r2SCAN predicts that monoclinic ScFeSiSe (C2/m) (2 + 2 superlattice) has an average bond length from Sc to its 6 closest atoms of 2.741 Å and an average bond length from Fe to its 6 closest atoms of 2.576 Å.

r2SCAN predicts that monoclinic ScGaGeTe (P2/m) (1 + 1 superlattice) has an average bond length from Sc to its 6 closest atoms of 2.865 Å and an average bond length from Ga to its 6 closest atoms of 2.899 Å.